| formula | system | theory | shortest distance from the molecule's O to the surface's Ti [Å] | precursor Ru height above the top non-hydrogen atom of the undisturbed layer [Å] | Bader charge of the adsorbate [e] |
|---|---|---|---|---|---|
| bare TiN(100) slab | RuO4 adsorbed on a full inhibitor layer of methanethiol (bound by MeSH → CH3S* + ½ H2; 6.2 per nm²), lateral cell area: 1.78 nm² | r²SCAN+rVV10 | 1.75 | -0.2 | -1.25 |